{"formula": "orthorhombic silver bismuth oxide AgBiO2", "sg": "Pmc2_1", "xc": "PBE", "atomic volume [Å^3/atom]": 16.8}
{"formula": "TaSn2SSe5", "case": "sheet", "xc": "PBEsol", "theoretical band gap [eV]": 0.00}
{"formula": "GeSiO4", "sg": "C2", "case": "N substituting for O (site 2 of 5), 1 in 24", "xc": "PBE", "cell parameter a [angstrom]": 9.106, "lattice parameter b [angstrom]": 5.069, "c [angstrom]": 9.052, "average bond length at the dopant site (2 nearest neighbors) [angstrom]": 1.852, "relative change in volume per atom [%]": 0.454}
{"formula": "AuCu3-type YIn3", "xc": "PBEsol", "formation energy [eV per atom]": -0.51}
{"formula": "monoclinic palladium nickel silicide PdNiSi2", "sg": "P2_1/m", "xc": "SevenNet-l3i5 (machine-learned potential)", "formation energy [eV per atom]": -0.50}
{"formula": "ScB7N8", "sg": "Cm", "case": "neutral N vacancy (site 4 of 8), 48-atom cell", "xc": "PBE", "theoretical occupied-unoccupied gap [eV]": 0.621}
{"formula": "E-phase TiNiSi", "case": "(100) face, film thickness 12.3 Å", "xc": "PBEsol", "DOS near E_F (about ±0.2 eV) [states/eV per atom]": 0.597}
{"formula": "orthorhombic In3P2Sb", "sg": "Imm2", "xc": "PET-MAD-S 1.6 (machine-learned potential)", "atomic volume [Å^3/atom]": 28.5}
{"formula": "monoclinic magnesium cadmium zinc oxide MgCd4ZnO6", "sg": "Cm", "xc": "revPBE", "formation energy [eV per atom]": -1.25}
{"formula": "TiNbSiGe", "sg": "Cm", "case": "neutral H interstitial, 32-atom cell", "xc": "r2SCAN", "DOS near E_F (about ±0.4 eV) [states/eV per atom]": 0.443}
{"formula": "TiSiN2O", "sg": "Cc", "xc": "MACE-MPA-0 (machine-learned potential)", "lowest Γ-point phonon frequency excluding acoustic modes (imaginary reported as negative) [cm⁻¹]": 102.2}
{"formula": "trigonal TiSSe", "sg": "P3m1", "case": "Se_{i}^{0}, supercell of 27 atoms", "xc": "PBE+D3(BJ)", "DOS near E_F (about ±0.4 eV) [states/eV per atom]": 0.408}